First-principles data

Formula	Case	Method	Remark	Lowest diagonal component of the elastic dipole tensor in its principal axes, for charge state +2 and a Fermi level at the valence band edge (positive if it swells the crystal) [eV]	Intermediate principal value of the elastic dipole tensor (positive = expansive) for charge state +2, Fermi level at the VBM [eV]	P_1 in the +2 charge state for E_F = E_v (elastic dipole principal values ordered P_1 ≥ P_2 ≥ P_3, positive for dilatation of the crystal) [eV]
gallium(III) nitride	Ge_{Ga}–Nᵢ, most favourable atomic arrangement for each defect charge	HSE06	the pair may not be bound; not checked against measurements	12.3	14.6	22.1